Computed values

NbGe₂/GaSb(110) by r²SCAN => interface energy 1.16 J/m²
Be on ZnTe(110) by r²SCAN => interface energy 1.81 J/m²